{"formula": "orthorhombic Ni2SiY2", "sg": "Immm, no. 71", "xc": "r2SCAN", "bulk modulus [GPa]": 105}